First-principles data

La2FeGeO6 (P-1) was studied in r²SCAN+U, where its largest on-site spin moment (sphere-integrated) equals 3.41 Bohr magnetons. Within r2SCAN meta-GGA, HfMnP (P-62m) is found to have a largest on-site spin moment (sphere-integrated) of 2.60 Bohr magnetons. Within r2SCAN meta-GGA, V12CoAl3 (Pmmm) is found to have a largest on-site spin moment (sphere-integrated) of 0.33 Bohr magnetons. Within r²SCAN+rVV10, Rb3Ce2UTe6 (C2/m) is found to have a largest on-site spin moment (sphere-integrated) of 2.82 Bohr magnetons.